We ran PET-MAD scaled to r2SCAN, in a cluster expansion on structures that the potential relaxed and DFT didn't on Nb2Ti3C3N2 in R-3m, rhombohedral (pair: C N) (remark: for two elements that lie mostly apart) and found that its disordering temperature by a learned potential's cluster expansion, scaled to DFT is 1260 K.

When MnFeNi2B4 in Pmm2 (pair: Fe Ni) is calculated with PET-OMATPES scaled to r2SCAN, in a cluster expansion on structures that the potential relaxed and DFT didn't, the disordering temperature by a learned potential's cluster expansion, scaled to DFT is 1010 K, the share of antisites at 1000 K by a learned potential's cluster expansion, scaled to DFT is 26.5 % and the ordering energy by a learned potential's cluster expansion, scaled to DFT is 21 meV per atom.

When intermetallic RuRh3In4 in Im-3m, cubic (pair: Rh Ru) is calculated with PET-MAD scaled to r2SCAN+rVV10, in a cluster expansion on structures that the potential relaxed and DFT didn't, the disordering temperature by a learned potential's cluster expansion, scaled to DFT is 290 K, the temperature of full disorder by a learned potential's cluster expansion, scaled to DFT is 290 K, the share of antisites at 1000 K by a learned potential's cluster expansion, scaled to DFT is 75 % and the ordering energy by a learned potential's cluster expansion, scaled to DFT is 8 meV per atom.